Simulation summary

Compound  System  Functional  Remark  co-adsorption energy of both molecules before reaction, negative if bound [eV]  E(separated products) − E(separated reactants) [eV]  Reaction energy at the most stable site found, from separated reactants to separated products [eV]  Energy of the adsorbed products relative to the separated reactants, before desorption [eV]  Energy cost of releasing both volatile products from the surface into the gas phase [eV]
α-cristobalite SiO2(101) with 4.9 single Si-OH groups per nm²  reaction O-Si(SiCl3)Cl2* + H2O + H2O → O-Si(SiCl3)Cl(OH)* + HCl + H2O (co-reactant's ligand exchange; following O-H* + Si2Cl6 → O-Si(SiCl3)Cl2* + HCl; the grafted Si is bonded to one O of the surface; SiCl3 = trichlorosilyl), in-plane supercell area 1.63 nm²  ωB97M-V//r2SCAN+rVV10  not checked against measurements  -1.10  0.06  -0.27  -0.67  0.73